First-principles data

crystal & symmetry & method & energy of the lowest opposite-spin conduction state above the conduction band minimum [eV] & vertical energy gap from the conduction band edge to the next band up [eV] & smallest energy separation to the next band among states near the valence band maximum [eV] & smallest principal effective mass of holes [m₀] & depth of the highest opposite-spin valence state below the valence band maximum [eV] & VB1–VB2 splitting at the VBM [eV] \\
\hline
GaNdSrO$_4$ & Pna2$_1$ & r²SCAN & 0.00 & 0.13 & 0.00 & 0.85 & 0.00 & 0.00 \\